{"formula": "TiNbCo4", "sg": "F-43m", "case": "1 + 1 superlattice", "xc": "MS2", "magnetic moment [μ_B/atom]": 0.7}
{"formula": "L12 MnNi3", "sg": "Pm-3m", "xc": "DFT-r2SCAN", "magnetic moment [μ_B/atom]": 1.4, "experiment": "saturation moment per atom = 1.1 μB (Cu3Au type, 0 K, ordered state)"}
{"formula": "AgAuCu2Co2Sn2", "sg": "Pmmm", "case": "2 + 2 superlattice", "xc": "DFT-r2SCAN", "magnetic moment [μ_B/atom]": 0.4}
{"formula": "Mn-Pd-Al compound MnPdAl2", "sg": "No. 123", "xc": "DFT-PBEsol", "magnetic moment [μ_B/atom]": 0.5}